Compound  Symmetry  Case  Functional  Remark  E_surf [J/m^2]
Rb₂SrSnTe₄  I4̄2m  (001) slab, 8.0 Å thick  DFT (r2SCAN)  -  0.46
Al₂B₃As₃Sb₂  Imm2  (010) slab, 5.6 Å thick  DFT-PBEsol  doubtful: the cells may differ in a second way, such as a distortion that only some of them made, so their differences needn't come from the stated change  0.80
W₂Mo  Cmcm  (001) slab, 11.1 Å thick  vdW-DF2  doubtful: it includes the strain energy of another functional's geometry  2.60
AuAl  P63/mcm  (0001) surface, 9.5 Å film  optB88-vdW  doubtful: it includes the strain energy of another functional's geometry  1.00
double perovskite NaBa₂O₆I  -  (110) slab, 5.9 Å thick  DFT-PBEsol  -  0.75
CoAs₂O₆  P3̄1m  (101̄1) slab, 9.1 Å thick  hybrid DFT (HSE06)  not the ground state  0.94
TiTa₈  I4/mmm  (100) slab, 9.8 Å thick  r²SCAN+SOC  doubtful: it includes the strain energy of another functional's geometry  2.69
PtSn2  P21/c  (010) surface, 9.9 Å film  PET-OMat-S (machine-learned potential)  -  0.66
NbZnGa  P4/nmm  (100) surface, 9.2 Å film  WC  doubtful: it includes the strain energy of another functional's geometry  2.13
Y₂Zn₂Al  P4/mbm  (100) slab, 6.9 Å thick  HSE12  doubtful: it includes the strain energy of another functional's geometry  1.20
Sr₅MgIn₄  P4/mmm  (110) slab, 8.6 Å thick  HSE12s  doubtful: it includes the strain energy of another functional's geometry  0.57
Sc2AsSb  P4/mmm  (110) surface, 8.4 Å film  PET-OMat-S (machine-learned potential)  -  0.52
Ca₂Ru₃O₈  C2/m  (110) slab, 9.9 Å thick  MACE-MPA-0 (machine-learned potential)  -  0.91
TiIn₂  Cmmm  (010) slab, 13.1 Å thick  hybrid DFT (HSE06)  doubtful: it includes the strain energy of another functional's geometry  1.05
CoPdGe₂Si₂  R3m  (112̄0) slab, 7.9 Å thick  DFT-PBEsol  -  1.22
Li₃NbO₄  I4/mmm  (100) slab, 6.1 Å thick  PET-OMat-S (machine-learned potential)  -  0.62
ScZrRu₂  Fm3̄m  (110) slab, 9.0 Å thick  DFT (r2SCAN)  -  2.35
Co₂Se₃  R3̄c  (0001) slab, 5.2 Å thick  DFT (LDA)  doubtful  0.93
Ag2ClBr  Fmm2  (010) surface, 5.9 Å film  WC  doubtful: it includes the strain energy of another functional's geometry  0.16
AuCu  I4₁/amd  (110) slab, 12.0 Å thick  PET-OMAD-S (machine-learned potential)  -  1.46
ScSb  P6₃/mmc  (112̄0) slab, 6.1 Å thick  mBEEF  doubtful: it includes the strain energy of another functional's geometry  1.11
CoAuCuSn₃  P3̄m1  (101̄0) slab, 10.6 Å thick  DFT (LDA)  doubtful: it includes the strain energy of another functional's geometry  1.14
Pt₄Pd₄Bi  I4/mmm  (100) slab, 4.2 Å thick  DFT-PBEsol  -  1.98
Hf2TaC2N  P3m1  (11-20) surface, 4.8 Å film  DFT (r2SCAN)  -  3.54
Pb₄SnS₄Te  R3m  (112̄0) slab, 8.5 Å thick  WC  doubtful: it includes the strain energy of another functional's geometry  0.34
La2Mo2C3  C2/m  (010) surface, 8.6 Å film  vdW-DF-cx  doubtful: it includes the strain energy of another functional's geometry  1.99
BiTeS  C2/m  (001) surface, 11.3 Å film  DFT-PBEsol  doubtful: the k-mesh, or the interpolation on it, may be too coarse  0.25
Sn₃Se₄  C2/m  (001) slab, 12.4 Å thick  DFT (r2SCAN)  -  0.33
CaIn₂Ge₂  P3̄m1  (112̄0) slab, 4.4 Å thick  hybrid DFT (HSE06)  doubtful: it includes the strain energy of another functional's geometry  0.67
δ-Mn₂GeO₄  -  (010) slab, 4.6 Å thick  DFT (r2SCAN)  not the ground state  1.18
Ti₄Ta₄W₃  C2/m  (110) slab, 8.9 Å thick  hybrid DFT (HSE06)  doubtful: it includes the strain energy of another functional's geometry  2.80
Ta₄Ir₅Zn  P4/mmm  (101) slab, 11.4 Å thick  PET-OMat-S (machine-learned potential)  -  2.48